First-principles data

Calculations on tetragonal Al2Co3Ga2Mn in P4/mmm (P4/mmm order with 8% unlike pairs) with DFT (PBEsol) yield an average DOS within approximately ±0.4 eV of the Fermi level of 0.527 states/eV per atom, a spin polarisation of the electronic states near the Fermi level of -5.47 % and a largest local magnetic moment (spin contribution) of 2.120 μB.